{"compound": "LiSc2Au", "space_group": "F-43m", "method": "r2SCAN", "modulus of rigidity [GPa]": 33, "Young's modulus [GPa]": 86}
{"compound": "PbSb2Te4", "space_group": "R-3m", "method": "HSE06", "computed direct gap Eg^dir [eV]": 0.61}
{"compound": "RhCdBi", "space_group": "F-43m", "method": "r2SCAN+rVV10", "total magnetic moment per atom [μ_B/atom]": 0.00}
{"compound": "NaSn2As2", "space_group": "R-3m", "method": "r2SCAN, from the Fermi surface", "mean plasma energy ħω_p from r²SCAN [eV]": 2.69}
{"compound": "Ta2ZnC", "space_group": "P63/mmc", "method": "r2SCAN", "volume [A^3/atom]": 14.2}
{"compound": "Y2IrO6", "space_group": "P21/c", "method": "r2SCAN", "remark": "without scattering by spins", "r2SCAN-BTE κl ∥ a at 300 K [W/(m K)]": 3.98, "b-axis κl at T = 300 K obtained by solving the BTE with the r²SCAN functional [W/(m K)]": 4.77, "c-axis κ_lat at 300 K from first-principles Boltzmann transport (r²SCAN) [W/(m K)]": 2.59, "average lattice thermal conductivity κL at 300 K without isotope scattering (Boltzmann transport equation, r2SCAN) [W/(m K)]": 3.71, "lattice contribution to the thermal conductivity at 300 K, maximized over direction (Boltzmann equation, r2SCAN functional) [W/(m K)]": 4.77}
{"compound": "Rh2Sb", "space_group": "Fm-3m", "system": "spin-orbit: if heavy", "method": "Ziman's formula (on r2SCAN's electron-phonon coupling, with PBEsol's spin-orbit correction)", "phonon-limited TCR at 300 K (r2SCAN, including any SOC correction) [% per K]": 0.354}
{"compound": "MgAs4", "space_group": "P4_12_12", "method": "r2SCAN", "total magnetic moment per atom [μ_B/atom]": 0.00}